Rh3MgCa2 [P63/mmc] by GGA-PBEsol → lowest optical phonon at the zone centre (negative if imaginary) 69.39 cm⁻¹
Ge6Si5C3 [Cm], point defect Ge_i[0], supercell size: 28 atoms by AM05 → density of states within about 0.4 eV of the Fermi level 0.138 states/eV per atom
Pt2CaB2C [I4/mmm], point defect C_B[0], 30-atom cell, chemical potentials of the pure elements by GGA-PBEsol → formation energy 2.04 eV
ZnHgC4N4S4 [P1], point defect As_S, 1 out of 8 by GGA-PBEsol (remark: doubtful: it relaxed to a cell whose proportions differ from the given one's by over 8%) → substitution energy 1.65 eV